GaGeSb in R-3m, neutral H interstitial, 24-atom cell / SOGGA / density of states within about 0.4 eV of the Fermi energy: 0.183 states/eV per atom
Ag3PdSn2Zr2 in #224 / HSE06 / theoretical electronic band gap: 0.0 eV
S4Se2Sn2Ta in #8, two-dimensional crystal, 1 layer / r2SCAN+D3(BJ) (remark: doubtful: it includes the strain energy of another functional's geometry) / ΔEf: -0.6 eV/atom
Sb6S4Se2Te3 in Cm / LDA / theoretical electronic band gap: 0.3 eV
CaI4Li2 in #12 / SevenNet-0 (machine-learned potential) (remark: without LO-TO splitting) / highest phonon wavenumber at q = 0 (without LO–TO splitting): 289 1/cm
Cu4InPd in #216, magnesium incorporated on the indium sublattice (Mg_In), 1 in 4 / r2SCAN / a-axis length: 6.858 Å / average of the 16 shortest interatomic distances from the doping site: 2.865 Å / relative variation of the volume per atom: -0.527 %
MoNbW2(010) surface in #71, 9.0 Å film / r2SCAN / vacuum work function: 4.6 eV
CCo4Ga2Mn2 in #139 / PET-OMat-S (machine-learned potential) / second-order elastic constant C44: 91.37 GPa / Hill-averaged Poisson ratio: 0.299 / longitudinal sound speed in the polycrystalline material: 5.777 km/s / polycrystalline transverse sound velocity: 3.091 km/s / Debye characteristic temperature from elastic data: 459.4 K
PdPtSeTe3, two-dimensional crystal / r2SCAN / density of states within about 0.4 eV of the Fermi energy: 0.464 states/eV per atom
AlHg2KS4(001) surface in #23, 12.7 Å film / r2SCAN+D3(BJ)-ATM / EA: 4.1 eV
mercury(II) oxide in #5 / r2SCAN+D3(BJ) / a-axis length: 6.207 Å / b: 3.585 Å / length of lattice vector c: 8.745 Å / D_calc: 11.09 g/cm3 / mean distance to the closest neighbouring atom: 2.063 Å / mean interatomic distance between mercury and its 2 nearest neighbouring atoms: 2.063 Å; vs lab value: HgO (montroydite, Pnma): density 11.2 g/cm³ (synthetic)
Sn3ZnZr5 in #193, indium incorporated on the zinc sublattice (In_Zn), 1 in 4 / r2SCAN+SOC / density of states within about 0.4 eV of the Fermi energy: 0.670 states/eV per atom
Fe5Si(010) surface in #65, 11.8 Å film / r2SCAN / net spin moment: 2.2 μ_B/atom
V3CoGaSe8 in R3m, neutral Se vacancy (next to 1 Ga and 3 V), 26-atom cell, from the pure elements / r2SCAN (remark: doubtful) / formation enthalpy: 3.0 eV
Au3O6Tl in #12, manganese incorporated on the gold sublattice (Mn_Au) (site 2 of 2), 1 in 9 / RS-DDH / theoretical widest gap in the density of states around EF: 2.044 eV / theoretical energy gap between occupied and unoccupied states: 2.044 eV / total spin magnetic moment of the cell: 4 μ_B / largest local magnetic moment (spin contribution): 3.388 μ_B
cubic lanthana / HSE06 / theoretical widest gap in the density of states around EF: 4.991 eV / theoretical energy gap between occupied and unoccupied states: 4.991 eV; vs lab value: La2O3 (C-form, Ia-3): optical gap 5.6 eV (film, onset of strong absorption, UV absorption edge)
NiRu(11-20) surface in #156, 5.2 Å film / HSE06 / density of states within about 0.2 eV of the Fermi energy: 0.387 states/eV per atom / spin polarisation of the electronic states near the Fermi level: -11.14 % / largest local magnetic moment (spin contribution): 2.099 μ_B
L12 PtNi3 in Pm-3m, Ir substituting for Pt, 1 in 8 / PBEsol / density of states within about 0.4 eV of the Fermi energy: 1.547 states/eV per atom / spin polarisation of the electronic states near the Fermi level: -42.13 % / total spin magnetic moment of the cell: 17.96 μ_B / largest local magnetic moment (spin contribution): 0.668 μ_B
Hg3STe2 in Imm2, (100) surface, 11.2 Å film / Stillinger-Weber (force field) / γ_surf: 0.5 J/m^2
Rh2SrZn2 in #69 / r2SCAN / density of states within about 0.4 eV of the Fermi energy: 0.533 states/eV per atom
Ge2HfO8Sn in #12, sulfur incorporated on the oxygen sublattice (S_O) (next to 1 Ge, 1 Hf and 1 Sn), 1 in 24 / HSE06 / theoretical widest gap in the density of states around EF: 2.955 eV / theoretical energy gap between occupied and unoccupied states: 2.955 eV
Nb3Si2 in #127 / r2SCAN / density of states within about 0.4 eV of the Fermi energy: 0.542 states/eV per atom
CdO4Zn3 in #121 / PBEsol / lowest zone-center optical phonon frequency (negative if imaginary): 101.3 1/cm
Ru3Ir in P-6m2 / LDA (remark: doubtful: it includes the strain energy of another functional's geometry) / ΔEf: 0.0 eV/atom